Within HSE06, an O vacancy near the interface of amorphous SiO2 on amorphous InGaZnO4 (model 2) (4.4 Å into the amorphous SiO2 from interface 2, at a site bonded to 2 Si) (remark: one site in one model; shallow levels aren't counted) is found to have a lowest-formation-energy charge state with the Fermi level at the valence band edge of amorphous InGaZnO₄ of 2 e and an equilibrium charge state at E_F = E_C in a-InGaZnO₄ of 0.00 e.